DFT results

Experiment gives AlLiK2F6 (high-temperature form, P3m1) a density of 2.996 g/cm³ (single crystal, directly measured density). At the r2SCAN meta-GGA level, cubic AlLiK<sub>2</sub>F<sub>6</sub> (space group Fm-3m) shows a ρ<sub>calc</sub> of 3.15 g/cm3, an energy above the lowest-energy combination of other phases of -42 meV atom⁻¹ and a cohesive energy of 4.71 eV per atom.
According to r2SCAN meta-GGA, WO<sub>2</sub>Cl<sub>2</sub>·H<sub>2</sub>O (space group Pmn2<sub>1</sub>) has a ρ<sub>calc</sub> of 4.06 g/cm3, an energy above the lowest-energy combination of other phases of 13 meV atom⁻¹ and a cohesive energy of 4.47 eV per atom.
At the r2SCAN meta-GGA level, Nb<sub>2</sub>TaN<sub>5</sub> (space group Cmcm) shows a ΔE<sub>f</sub> of -1.14 eV per atom.
According to DFT (PBEsol), SrPt3As (space group P4mm) has an intrinsic coherence length ξ<sub>0</sub> of 47 nm, a product λ⟨ω²⟩ of EPC constant and mean square phonon frequency of 140 meV², a spread of SC gap Δ(k) over the FS of 68 %, an intrinsic London penetration depth of 60 nm and an Allen–Dynes logarithmic average frequency of 9.0 meV.
At the r2SCAN meta-GGA level, Ta<sub>15</sub>HfO<sub>35</sub> (space group P1) shows a ΔE<sub>f</sub> of -2.95 eV per atom.
According to r2SCAN meta-GGA, PdH (space group P3m1) has an energy above the lowest-energy combination of other phases of 29 meV atom⁻¹ and an electronic density of states at the Fermi level N(E<sub>F</sub>) of 0.22 per eV per atom.
According to DFT (PBE), CaLaRh2P2 (space group Imm2) (compare: mixture) has an equilibrium volume V<sub>0</sub> (GGA-PBE) of 20.07 Å^3/atom and an energy of formation calculated with the PBE functional of -1.134 eV per atom.
At the G0W0 with spin-orbit coupling level, Pb<sub>2</sub>BO<sub>3</sub>F (space group Cm) shows a calculated VBM–CBM gap of 5.04 eV.
According to HSE06 hybrid DFT, MoCaBa<sub>3</sub>O<sub>7</sub> (space group P2<sub>1</sub>/m) has a calculated VBM–CBM gap of 3.11 eV.
At the r2SCAN meta-GGA level, Pd<sub>2</sub>MgLi<sub>3</sub>Ge<sub>2</sub> (space group I-42d) shows a calculated VBM–CBM gap of 0.00 eV.
According to r2SCAN+rVV10, CaCs<sub>2</sub>H<sub>4</sub> (space group I4/mmm) has a volume per atom of 22.7 Å^3/atom.
According to r2SCAN with spin-orbit coupling, BiAgCa (space group Pnma) has a signed inversion gap at the r2SCAN level (positive if normal, negative if inverted) of -0.45 eV.
At the HSE06 hybrid DFT level, AuI<sub>2</sub>Br (space group P4<sub>1</sub>2<sub>1</sub>2) shows a calculated VBM–CBM gap of 1.02 eV.
At the r2SCAN meta-GGA level, In<sub>3</sub>I<sub>2</sub>Br (space group P-3m1) shows an electronic contribution to the dielectric constant from r2SCAN of 7.20.
According to r2SCAN, for the best-conducting or the mean polarisation, AuNiSr<sub>4</sub> (space group P2<sub>1</sub>/c) has a lowest plasmon energy (best-conducting or mean polarization) of 4.69 eV.
At the r2SCAN+rVV10 level, BaSeO<sub>3</sub> (space group P2<sub>1</sub>/m) shows a volume per atom of 17.1 Å^3/atom.
According to DFT (PBE), sodium bismuth fluoride (space group P4/mmm, tetragonal) has a ρ<sub>calc</sub> of 5.72 g/cm3, an energy above the lowest-energy combination of other phases of -41 meV atom⁻¹ and a cohesive energy of 3.93 eV per atom.
At the r2SCAN meta-GGA level, Be<sub>3</sub>Co (space group I4/mmm) shows a ρ<sub>calc</sub> of 4.29 g/cm3, an energy above the lowest-energy combination of other phases of 37 meV atom⁻¹, a cohesive energy of 4.22 eV per atom and an electronic density of states at the Fermi level N(E<sub>F</sub>) of 0.25 per eV per atom.
At the r2SCAN meta-GGA level, YAu2Al2 (space group I4/mmm) shows a ρ<sub>calc</sub> of 9.07 g/cm3, an energy above the lowest-energy combination of other phases of 6 meV atom⁻¹, a cohesive energy of 4.40 eV per atom and an electronic density of states at the Fermi level N(E<sub>F</sub>) of 0.43 per eV per atom.
Experimentally, AgI (phase not stated) has a density of 5.68 g/cm³ (298 K). According to r2SCAN+D4, AgI (space group R3m) has a ρ<sub>calc</sub> of 6.06 g/cm3 and an energy above the lowest-energy combination of other phases of 34 meV atom⁻¹.
According to r2SCAN meta-GGA, Zr<sub>2</sub>GeAsTe<sub>2</sub> (space group P-4m2) has a ħω_p (r²SCAN) of 3.76 eV, a r2SCAN resistivity of a square wire of width 8 nm at 300 K of 28.3 uOhm cm, a phonon contribution to the resistivity at 77 K (Ziman formula, r2SCAN meta-GGA) of 2.78 uOhm cm, a temperature coefficient of resistivity (TCR) due to electron-phonon scattering at 300 K, calculated with r2SCAN of 0.368 % per K, a Drude relaxation time at 300 K (r2SCAN) of 17.5 fs and a ratio of the largest to the smallest principal resistivity calculated with r2SCAN of 25.49.
At the r2SCAN meta-GGA level, TlBO<sub>3</sub> (space group R-3c) shows a ΔE<sub>f</sub> of -1.70 eV per atom.
At the r2SCAN meta-GGA level, PdLi<sub>2</sub>H (space group R-3m) shows a volume per atom of 10.8 Å^3/atom.
At the r2SCAN meta-GGA level, ZrMgN<sub>2</sub> (space group R-3m) shows a m<sub>h</sub>* along the heaviest direction of 1.13 m0, a separation ΔE between the top valence band and the next lower band at the hole band edge of 0.00 eV, a minimum energy separation to the next conduction band for states near the CBM of 4.20 eV and a minimum energy spacing between the highest and second-highest valence bands near the band edge of 0.00 eV.